Simulation summary

Formula  Symmetry  Case  Theory  Zero-phonon line (ZPL) for electron capture at q = +4 [eV]  Relaxation energy for electron capture in charge state +4 [eV]  ⟨ħω⟩ (e⁻ capture, initial q = +4) [meV]  Lower bound to the Huang-Rhys S factor for electron capture at a centre in charge state +4  Classical barrier height Eb for radiationless electron capture at defect charge +4 [eV]  PL peak position for radiative electron capture by the +4 charge state [eV]
ferroelectric lithium tantalate  R3c  lithium-site molybdenum  hybrid DFT (HSE06)  2.75  1.12  80  14.1  0.59  1.63